First-principles data

## InGaZnO$_4$ in the amorphous state, O atom (bonded to 2 In and 2 Zn; 3.68 Å from the defect) at an O vacancy holding one H (charge -1; as H on metal; the missing O was bonded to 3 In and 1 Zn; nearest metals Zn at 1.5 Å, Zn at 1.7 Å, Zn at 1.8 Å, Zn at 2.4 Å and Zn at 3.2 Å)
DFT-r2SCAN results
remark: not checked against measurements; a learned potential made the glass; metals trap two of the electrons, and in HSE06 such forms are almost never as stable as charge +1; includes a lasting rearrangement of the glass; without the cell's charged background, about 0.2 eV higher per unit of positive charge; with the core hole its sign may differ
O 1s XPS binding energy shift (initial-state approximation) referenced to the mean of all O sites in the defect-free film: -0.09 eV
O 1s BE shift (initial state only, same atom, defective minus pristine): -0.20 eV